Computed values

Compound & Case & Method & Remark & Energy relative to the polar o-phase (Pca2_1) film [meV per formula unit] \\
\hline
m-ZrO2 (P21/c) & epitaxially strained to the (001) plane of the polar phase at -3% biaxial strain, in its own lowest-energy orientation & LDA & not checked against measurements & -28.7 \\